Computed values

EAM (force field) run on orthorhombic Ni2CuAl3 in Cmmm, at 20 GPa finished: wavenumber of the lowest-lying optical phonon at the Brillouin zone centre (negative if imaginary) = 52.80 cm⁻¹